Computed values

According to rev-vdW-DF2, monoclinic In$_5$Ga$_2$As$_2$Sb$_5$ [Cm] has an electronic density of states near the Fermi level (within about 0.4 eV) of 0.070 states/eV per atom. At the DFT-HSE06 level, In6Ga2As5Sb3 [Cm] shows a calculated widest band gap in the vicinity of the Fermi level of 0.278 eV and a calculated HOMO-LUMO gap of 0.278 eV. According to DFT-HSE06, monoclinic Rb$_2$CaBr$_4$(001) [C2/m] (8.1 Å thin film) has a conduction band minimum below the vacuum level of 1.33 eV. According to DFT-r2SCAN, tetragonal CrAu$_{12}$Ag$_3$ [P4/mmm] has an electronic density of states near the Fermi level (within about 0.4 eV) of 0.318 states/eV per atom, a spin polarisation of the electronic states near the Fermi level of 4.39 % and a max. atomic spin moment m$_s$ of 3.985 Bohr magnetons.